Computed values

GLLB-SC predicts that ScAlO3 (R32) (uniaxially strained by -1% along [0001]) has a calculated band gap of 7.71 eV.